DFT results

GaSeF [P2₁/m]
functional: rVV10
m_e*: 0.37 m_e

CsTiO₆Cl [P312]
functional: DFT (PBEsol)
m_e*: 0.79 m_e